Computed values

formula	symmetry	case	method	remark	formation energy per atom [eV/atom]	expt.
Mg8Pt2Bi3	#65	-	PET-OMat-S (machine-learned potential)	-	-0.37	-
ordered AlP0.4As0.6	#44	-	r2SCAN+D3(BJ)	doubtful: it includes the strain energy of another functional's geometry	-0.65	-
ordered Rb0.25K0.75GaH	#6	-	DFT (PBEsol)	-	-0.19	-
SrMg5Se2S4	C2	-	HSE06 hybrid DFT	-	-1.58	-
La8AsP3Se4	#5	-	optPBE-vdW	doubtful: it includes the strain energy of another functional's geometry	-1.91	-
Nb5Ru6Pt	#71	-	DFT-LDA	doubtful: it includes the strain energy of another functional's geometry	-0.23	-
Mg2Al2S2Se3	#164	-	DFT-LDA	-	-1.16	-
Cu3Si	#221	-	OFR2	doubtful: it includes the strain energy of another functional's geometry	-0.04	Cu3Si (phase not stated): formation enthalpy -13.6 kJ/mol
Sn3Ge2	R3m	-	DFT (PBEsol)	-	0.04	-
Hf2ZrIn4	#127	-	DFT (PBEsol)	-	-0.11	-
Ta2Co	#140	-	MACE-MPA-0 (machine-learned potential)	-	-0.26	-
Zr5Ga3	#140	-	DFT (PBEsol)	-	-0.56	-
W3Mo2S5Se5	Cm	sheet, 1 layer	HSE06+D3(BJ)	doubtful: it includes the strain energy of another functional's geometry	-0.70	-
Ta3Nb4C2N5	#156	-	PET-OMat-S (machine-learned potential)	-	-0.94	-
Ti6Ga2C	Fm-3m	-	HSE06 hybrid DFT	doubtful: it includes the strain energy of another functional's geometry	-0.52	-
Ag2Te2Se	#12	-	DFT (PBEsol)	-	0.03	-